crystal & symmetry & theory & G [GPa] & Young's modulus [GPa] \\
\hline
Al2GeSe & I-42d & r2SCAN+rVV10 & 35 & 90 \\
Sm₁₀Te₁₉ & P4₂/n & r2SCAN+rVV10 & 32 & 82 \\